First-principles data

## Bi2AlRuO6 (R-3, #148)
GGA-PBEsol results
density: 9.291 g/cm^3
nearest-neighbor distance averaged over all atoms: 2.021 Å
lattice parameter a: 5.591 Å
c-axis lattice parameter: 12.72 Å
mean separation ⟨d⟩ between ruthenium and its 6 closest neighbors: 2.050 Å
mean separation ⟨d⟩ between aluminum and its 6 closest neighbors: 1.913 Å